With r2SCAN, we obtain for Sr₄O₂I₃Br [Cm, no. 8] a mean distance from I to its 10 nearest neighbours of 3.677 Å and a mean distance from Br to its 10 nearest neighbours of 3.622 Å.